{"compound": "rhombohedral molybdenum diboride (10-14)/tetragonal barium tritelluride (100) Schottky contact", "method": "r2SCAN+rVV10 with HSE06 band edges", "remark": "this method failed a lab check: a barrier's change between two metals on one substrate", "Schottky barrier height for electrons [eV]": 0.970, "Schottky barrier height for holes [eV]": 0.413}